DFT results

Compound; Symmetry; Method; Remark; Atomic volume [Å³ per atom]
Zr2WGe2Si4; C222; r²SCAN; -; 15.9
Zn3SiGe2P6; C2; r²SCAN; -; 19.5
Zr3Pb; Cmcm; SevenNet-0 (machine-learned potential); doubtful; 23.1
PbSbTe3; P21/m; DFT-LDA; -; 30.8